Simulation summary

Calculations on the (10-11) α-quartz GeO2 surface [P3121] (slab thickness = 10.3 Å) with MACE-MPA-0 (machine-learned potential) yield a surface energy γ of 1.18 J m⁻².
Calculations on the (100) ordered CuIn0.5Ga0.5SeTe surface [C2] (slab thickness = 5.9 Å) with GGA-PBEsol yield a surface energy γ of 0.49 J m⁻².
Calculations on the (100) surface of IrPtNi2Al4 [I4mm] (6.1 Å film) with MACE-MPA-0 (machine-learned potential) yield a surface energy γ of 1.47 J m⁻².
Calculations on the (11-20) ordered AlP0.2Sb0.8 surface [R3m] (slab thickness = 8.5 Å) with DFT-LDA (remark: doubtful: it includes the strain energy of another functional's geometry) yield a surface energy γ of 0.70 J m⁻².
With HSE, we obtain for the (11-20) La5As4Bi surface [R-3m] (slab thickness = 8.7 Å) (remark: doubtful: it includes the strain energy of another functional's geometry) a surface energy γ of 1.06 J m⁻².
Calculations on the (010) intermetallic Sr2MgPt2Sn3 surface [Cm] (slab thickness = 8.8 Å) with r²SCAN yield a surface energy γ of 0.93 J m⁻².
With HSE, we obtain for a (100)-oriented surface of strontium beryllium nitride SrBe2N2 [I4/mcm] (slab thickness = 11.2 Å) a surface energy γ of 2.22 J m⁻².
Calculations on the (001) intermetallic Ni8Al surface [I4/mmm] (slab thickness = 5.2 Å) with HSE (remark: doubtful: it includes the strain energy of another functional's geometry) yield a surface energy γ of 1.71 J m⁻².
Calculations on a (10-10)-oriented surface of lead cadmium sulfide Pb5CdS6 [P-3m1] (slab thickness = 3.6 Å) with HSE yield a surface energy γ of 0.38 J m⁻².
With r²SCAN, we obtain for the (100) intermetallic Pd8CuIn2 surface [C2/m] (slab thickness = 20.0 Å) a surface energy γ of 1.44 J m⁻².
Calculations on a (010)-oriented surface of iron palladium antimonide FePdSb4 [P21/c] (slab thickness = 12.7 Å) with PET-OMat-S (machine-learned potential) yield a surface energy γ of 0.41 J m⁻².
With HSE, we obtain for the (001) intermetallic CrPd4 surface [I4/m] (slab thickness = 5.8 Å) (remark: not the ground state; doubtful: it includes the strain energy of another functional's geometry) a surface energy γ of 1.42 J m⁻².
With AM05, we obtain for the (100) intermetallic LaNi9In2 surface [P4/mbm] (slab thickness = 12.3 Å) (remark: doubtful: it includes the strain energy of another functional's geometry) a surface energy γ of 2.18 J m⁻².
With GGA-PBEsol, we obtain for the (100) intermetallic Sr2Pt2In surface [C2/c] (slab thickness = 14.9 Å) a surface energy γ of 0.91 J m⁻².
With HSE, we obtain for a (11-20)-oriented surface of hafnium tantalum molybdenum carbide HfTa2MoC3 [R3m] (slab thickness = 6.2 Å) (remark: doubtful: it includes the strain energy of another functional's geometry) a surface energy γ of 3.55 J m⁻².
With GGA-PBEsol, we obtain for the (110) surface of YScIrZn [F-43m] (4.7 Å film) a surface energy γ of 1.15 J m⁻².
Calculations on a (110)-oriented surface of ytterbium boride YbB6 [Pm-3m] (slab thickness = 14.5 Å) with GGA-PBEsol yield a surface energy γ of 3.25 J m⁻².
Calculations on the (100) surface of Y4ScSb5 [I4/m] (9.6 Å film) with SevenNet-l3i5 (machine-learned potential) yield a surface energy γ of 0.79 J m⁻².
With BEEF-vdW, we obtain for the (100) intermetallic La3Cu2Sn2 surface [Immm] (slab thickness = 10.9 Å) (remark: doubtful: it includes the strain energy of another functional's geometry) a surface energy γ of 1.05 J m⁻².
Calculations on a (001)-oriented surface of barium phosphide Ba5P4 [Cmce] (slab thickness = 8.3 Å) with r²SCAN yield a surface energy γ of 0.43 J m⁻².
With HISS, we obtain for a (010)-oriented surface of titanium copper oxide TiCu3O4 [Cm] (slab thickness = 4.4 Å) (remark: doubtful: it includes the strain energy of another functional's geometry) a surface energy γ of 0.79 J m⁻².
Calculations on the (11-20) GaBNP surface [P3m1] (slab thickness = 6.4 Å) with MS0 (remark: doubtful: it includes the strain energy of another functional's geometry) yield a surface energy γ of 1.06 J m⁻².
With GGA-PBEsol, we obtain for the (311) L12 Pd3Ti surface (slab thickness = 4.7 Å) a surface energy γ of 2.11 J m⁻².
Calculations on the (001) intermetallic Nb2Mo surface [I4/mmm] (slab thickness = 14.6 Å) with GGA-PBEsol yield a surface energy γ of 2.85 J m⁻².